Zr3AlC2 MAX phase [P63/mmc], Sc_Zr (3-fold site), with 16.7% scandium / DFT (PBEsol) / average DOS within approximately ±0.4 eV of the Fermi level: 0.402 states/eV per atom
hexagonal Gd2O2S [P-3m1], (11-20) surface, 7.6 Å film / HSE03 / EA: 1.67 eV
Ge2ZnO2BrCl [P-1] / r2SCAN+rVV10 / volumetric mass density: 4.686 g/cc / average nearest-neighbour interatomic distance: 2.136 Å / a: 6.101 Å / b lattice parameter: 6.672 Å / unit cell dimension c: 6.905 Å / mean Cl–neighbor distance (2 nearest neighbors): 2.440 Å
tetragonal NbNiAl2 [P4/mmm], Cd_Al, 1/16 substitution / hybrid DFT (HSE06) / average DOS within approximately ±0.4 eV of the Fermi level: 0.291 states/eV per atom
chalcopyrite CuGaTe2 [I-42d], Li substituting for Cu, 1 in 8 / r2SCAN+D3(BJ)-ATM / theoretical widest DOS gap near the Fermi level EF: 0.899 eV / theoretical highest occupied to lowest unoccupied eigenvalue gap: 0.899 eV [observed: undoped CuGaTe2 (chalcopyrite, I-42d): band gap = 1.23 eV]
monoclinic RuTlOCl4 [C2/m], 2D sheet, 2-layer-thick film / r2SCAN+rVV10 / average nearest-neighbour interatomic distance: 2.302 Å / thickness d from the bottommost to the topmost atom: 8.963 Å / avg. interlayer spacing: 5.676 Å
trigonal Sn3Ge3Se5Te [P3m1], Pb_Sn (site 2 of 3), 1/9 substitution / DFT (PBEsol) / ΔE_sub: -0.10 eV
rock-salt ScSe [Fm-3m], Pd substituting for Sc, 1 in 16 / DFT (PBEsol) / average DOS within approximately ±0.4 eV of the Fermi level: 0.567 states/eV per atom
PdP2S6 [C2], sheet, 3 layers / rVV10 / cleavage energy Ecl: 0.35 J/m2
CaPd2Sn [Pmmn], (001) surface, 10.6 Å film / DFT (PBEsol) / workfunction: 2.97 eV
rhombohedral TiCuAl2 [R-3m] / HISS / theoretical energy gap: 0.00 eV
hexagonal Zn2WMoN4 (11-20) [P-6m2], slab thickness = 4.3 Å / rev-vdW-DF2 (remark: doubtful: it includes the strain energy of another functional's geometry) / E_surf: 2.68 J/m2
trigonal BaPtTeO6 (11-20) [P312], slab thickness = 10.5 Å / HISS (remark: doubtful: the cells may differ in a second way, such as a distortion that only some of them made, so their differences needn't come from the stated change) / theoretical energy gap: 3.30 eV
Sc5Co4Cu [P4/mmm], (101) surface, 12.0 Å film / DFT-LDA / average DOS within approximately ±0.2 eV of the Fermi level: 0.797 states/eV per atom
CuGeP2, (110) surface slab, approximately 8 Å thick, indexed in the ordered unit cell, with As on the outermost P sites / DFT-LDA / average DOS within approximately ±0.2 eV of the Fermi level: 0.310 states/eV per atom
trigonal Cd3Zn3Se5Te [P3m1], Cl_Se (site 2 of 5), 1/15 substitution / hybrid DFT (HSE06) / theoretical widest DOS gap near the Fermi level EF: 1.253 eV / theoretical highest occupied to lowest unoccupied eigenvalue gap: 0.000 eV